Computed values

With ωB97X-D3(BJ), we obtain for the gas-phase ligand exchange Ni(Me-amd)2 + BH3 → NiH(Me-amd) + BH2N(C(CH3)(NCH3))(CH3) (Me-amd: N,N'-dimethylacetamidinate) a Ni-N distance (reacting bond in the first reactant) of 1.92 Å, a Ni-N Mayer bond order (reacting bond in the first reactant) of 1.21, a Hirshfeld charge on the Ni in the first reactant of 0.18 e, a B-H distance (reacting bond in the second reactant) of 1.20 Å, a B-H Mayer bond order (reacting bond in the second reactant) of 0.98 and a Hirshfeld charge on the B in the second reactant of 0.18 e.